First-principles data

Formula	Symmetry	System	Functional	Remark	Result
TiAg	No. 123	-	hybrid DFT (HSE06)	doubtful: it includes the strain energy of another functional's geometry	energy relative to the R-3m order -53.97 meV/atom
RbLaS₂	No. 166	on the lattice of RbLaSe2	DFT-PBEsol	without LO-TO splitting	top optical phonon 216 cm-1
Cu3TaS3Te	R3m	+1% uniaxial strain along [1-100]	SCAN+rVV10	doubtful	mean electron mass 1.12 m_e
CrHfF₆	No. 139	spins alternating (001) planes	DFT (r2SCAN)	-	volume 17.1 Å³/atom